Computed values

At the DFT-HSE06 level, N at the O position next to Ta at the Hf position in m-HfO₂ (charge +1, spin 1/2, on the O site with 3 Hf at a mean 2.08 Å, about C1 symmetry, nucleus: Hf with 6 O at 2.03 to 2.24 Å and 1 N at 2.22 Å, 2.22 Å from the atom with the most spin) (remark: hardly checked against measurements for such a metal; this charge is never the stable one; the isotropic part lacks core polarization) shows a Hf-177 isotropic HFCC of -15.9 MHz and a dipolar ¹⁷⁷Hf hyperfine coupling constant T (A∥ = a_iso + 2T) of -0.61 MHz.